Calculated properties

gas-phase reaction GaMe2(NiPr2) → GaMe2(NHiPr) + propene / CCSD(T)//PBE0-D3(BJ) (remark: not checked against measurements) / ΔH_298K for the reaction: 61.6 kJ/mol
gas-phase reaction SnCl3(NHiPr) → SnHCl3 + HN=CMe2 / ωB97M(2)//PBE0-D3(BJ) (remark: not checked against measurements) / ΔH_298K for the reaction: 91.6 kJ/mol
gas-phase reaction Sn(vinyl)4 → SnH(vinyl)3 + C2H2 / ωB97M-V//PBE0-D3(BJ) (remark: not checked against measurements) / ΔH_298K for the reaction: 157.8 kJ/mol / Gibbs free energy of reaction at 298 K and 1 bar: 118 kJ/mol / Gibbs free energy of reaction at 500 K and 1 bar: 88 kJ/mol / Gibbs free energy of reaction at 700 K and 1 bar: 59 kJ/mol
gas-phase reaction BHBr2 → BHBr + Br / r2SCAN-D4//PBE0-D3(BJ) (remark: not checked against measurements) / ΔH_298K of reaction: 419.2 kJ/mol
gas-phase reaction AlH2(CH3) → AlH + CH4 / CCSD(T)//PBE0-D3(BJ) (remark: not checked against measurements) / ΔH_298K of reaction: 106.0 kJ/mol
the gas-phase reaction Si(NEt2)4 → Si(NHEt)(NEt2)3 + C2H4 / ωB97M-V//PBE0-D3(BJ) (remark: not checked against measurements) / ΔH_298K for the reaction: 75.4 kJ/mol / Gibbs free energy of reaction at 298 K and 1 bar: 17 kJ/mol / Gibbs free energy of reaction at 500 K and 1 bar: -21 kJ/mol / Gibbs free energy of reaction at 700 K and 1 bar: -58 kJ/mol
gas-phase reaction RuO4 + HOSiH2OSiH2OH → RuO3(OSiH2OSiH2OH)(OH), second reactant: a molecular model of a pair of neighbouring silanols; surface modeled: silica / ωB97M-V//ωB97X-D3(BJ) (ωB97X-V for some structures) (remark: not checked against measurements; the new group bends back onto the metal, which a surface may not allow; a species has a lower, rearranged form) / 298 K reaction enthalpy: 86.3 kJ/mol / molar Gibbs energy change on reaction at 100 °C and a pressure of 1 bar: 153.8 kJ/mol / molar Gibbs energy change on reaction at 200 °C and a pressure of 1 bar: 172.0 kJ/mol / molar Gibbs energy change on reaction at 300 °C and a pressure of 1 bar: 189.9 kJ/mol / molar Gibbs energy change on reaction at 400 °C and a pressure of 1 bar: 207.7 kJ/mol
gas-phase reaction Hf(CH3CH(CH3)O)4 + SiH3OH → Hf(CH3CH(CH3)O)3(OSiH3) + CH3CH(CH3)OH, second reactant: a molecular model of a lone silanol, in its smallest model; surface modeled: silica / r2SCAN-D4//ωB97X-D3(BJ) (remark: not checked against measurements) / 298 K reaction enthalpy: -23.5 kJ/mol
the gas-phase reaction GeF4 + H2O → GeF3(OH) + HF / r2SCAN-D4//PBE0-D3(BJ) (remark: not checked against measurements) / ΔH_298K for the reaction: 14.4 kJ/mol
the gas-phase reaction SiH3(NsBu2) + HF → SiH3F + HNsBu2 / PBE0-D3(BJ) (remark: not checked against measurements) / ΔH_298K for the reaction: -78.4 kJ/mol / reaction entropy at a temperature of 298 K and a pressure of 1 bar: 23 J/(mol K)
gas-phase reaction Al(N(CH3)2)2(dmap) → Al(CH3N(CH2)CH2CH(CH3)O)(N(CH3)2) + HN(CH3)2, dmap: 1-dimethylamino-2-propoxide / r2SCAN+rVV10//PBE0-D3(BJ) (remark: not checked against measurements) / ΔH_298K of reaction: 192.5 kJ/mol
gas-phase reaction AlH2Br → AlBr + H2 / ωB97M(2)//PBE0-D3(BJ) (remark: not checked against measurements) / ΔH_298K of reaction: 62.0 kJ/mol
the gas-phase oxidative addition W(CO)5 + CH3CH2I → W(C2H5)I(CO)5 / PW6B95-D3(BJ)//ωB97X-D3(BJ) (remark: the same calculation in ωB97M-V missed its lab check on transition metals' reaction enthalpies) / 298 K reaction enthalpy: -68.4 kJ/mol
gas-phase reaction AlH2(CH3) → AlH(CH2) + H2 / ωB97M(2)//PBE0-D3(BJ) (remark: not checked against measurements) / ΔH_298K of reaction: 277.1 kJ/mol
the gas-phase reaction BiH2(NEtMe) → BiH + HNEtMe / CCSD(T)//PBE0-D3(BJ) (remark: not checked against measurements; spin-orbit coupling is treated only roughly) / ΔH_298K for the reaction: -18.8 kJ/mol
the gas-phase reaction AsH2(nPr) → AsH3 + propene / ωB97M-V//PBE0-D3(BJ) (remark: not checked against measurements) / ΔH_298K for the reaction: 86.2 kJ/mol / Gibbs free energy of reaction at 298 K and 1 bar: 40 kJ/mol / Gibbs free energy of reaction at 500 K and 1 bar: 9 kJ/mol / Gibbs free energy of reaction at 700 K and 1 bar: -23 kJ/mol
the gas-phase protolysis Rh(CH2CHCH2)3 + HI → Rh(CH2CHCH2)2I + CH3CHCH2 / r2SCAN-D4//ωB97X-D3(BJ) (remark: the same calculation in ωB97M-V missed its lab check on transition metals' reaction enthalpies) / 298 K reaction enthalpy: -76.0 kJ/mol
the gas-phase reaction BH2(NEtMe) → BH + HNEtMe / r2SCAN-D4//PBE0-D3(BJ) (remark: not checked against measurements; the program warned about an electronic state) / ΔH_298K for the reaction: 528.6 kJ/mol
gas-phase reaction Ti(tBu)Cl3 → TiHCl3 + Me2C=CH2 / ωB97M-V//PBE0-D3(BJ) (remark: not checked against measurements) / ΔH_298K for the reaction: 130.1 kJ/mol / Gibbs free energy of reaction at 298 K and 1 bar: 79 kJ/mol / Gibbs free energy of reaction at 500 K and 1 bar: 43 kJ/mol / Gibbs free energy of reaction at 700 K and 1 bar: 7 kJ/mol
gas-phase reaction ZnMe(NMe2) → ZnHMe + MeN=CH2 / CCSD(T)//PBE0-D3(BJ) (remark: not checked against measurements) / ΔH_298K for the reaction: 107.7 kJ/mol
the gas-phase reaction GaH2Me → GaH + CH4 / r2SCAN-D4//PBE0-D3(BJ) (remark: not checked against measurements) / ΔH_298K for the reaction: 60.1 kJ/mol
protolytic elimination of HI from HfI<sub>4</sub> + N<sub>2</sub>H<sub>4</sub> to form Hf(NH<sub>2</sub>NH)I<sub>3</sub> in the gas phase / r2SCAN-D4//ωB97X-D3(BJ) (remark: the same calculation in ωB97M-V missed its lab check on transition metals' reaction enthalpies) / 298 K reaction enthalpy: -1.5 kJ/mol
gas-phase reaction SnCl4 + H2O → SnCl3(OH) + HCl / CCSD(T)//PBE0-D3(BJ) (remark: not checked against measurements) / ΔH_298K for the reaction: 53.2 kJ/mol
ligand-exchange pathway from CuCl + Al(C<sub>2</sub>H<sub>5</sub>)<sub>3</sub> to Cu(C<sub>2</sub>H<sub>5</sub>) + Al(C<sub>2</sub>H<sub>5</sub>)<sub>2</sub>Cl in the gas phase / r2SCAN-D4//ωB97X-D3(BJ) (remark: not checked against measurements) / 298 K reaction enthalpy: -53.3 kJ/mol
gas-phase reaction Si(OEt)4 + NH3 → Si(NH2)(OEt)3 + EtOH / PBE0-D3(BJ) (remark: not checked against measurements) / ΔH_298K for the reaction: 48.1 kJ/mol / reaction entropy at a temperature of 298 K and a pressure of 1 bar: 53 J/(mol K)
gas-phase reaction Al(C2H5)F2 → AlF2 + C2H5 / optB88-vdW//PBE0-D3(BJ) (remark: not checked against measurements) / ΔH_298K of reaction: 304.9 kJ/mol
gas-phase reaction SiMe(OMe)3 → SiHMe(OMe)2 + HCHO / PBE0-D3(BJ) (remark: not checked against measurements) / ΔH_298K for the reaction: 209.9 kJ/mol / reaction entropy at a temperature of 298 K and a pressure of 1 bar: 157 J/(mol K)
gas-phase reaction Zn(C2H5)(hfac) → Zn(hfac) + C2H5, hfac: hexafluoroacetylacetonate / ωB97M(2)//PBE0-D3(BJ) (remark: not checked against measurements) / ΔH_298K of reaction: 288.1 kJ/mol
gas-phase reaction tmeda → CH3N(CH3)CHCH2 + HN(CH3)2, tmeda: tetramethylethylenediamine / RPBE//PBE0-D3(BJ) (remark: not checked against measurements) / ΔH_298K of reaction: -0.5 kJ/mol
the gas-phase reaction CH3CH(CH3)NH2 → CH3CHCH2 + NH3 / ωB97M-V//PBE0-D3(BJ) (remark: not checked against measurements) / ΔH_298K of reaction: 62.7 kJ/mol
ligand-exchange pathway from SiF<sub>4</sub> + Zn(C<sub>2</sub>H<sub>5</sub>)<sub>2</sub> to SiF<sub>3</sub>CH<sub>2</sub>CH<sub>3</sub> + Zn(C<sub>2</sub>H<sub>5</sub>)F in the gas phase / CCSD(T)//ωB97X-D3(BJ) (remark: not checked against measurements) / 298 K reaction enthalpy: 26.3 kJ/mol
gas-phase reaction Al(N(CH3)2)2Cp → Al(N(CH3)2)Cp + N(CH3)2 / optB88-vdW//PBE0-D3(BJ) (remark: not checked against measurements) / ΔH_298K of reaction: 329.8 kJ/mol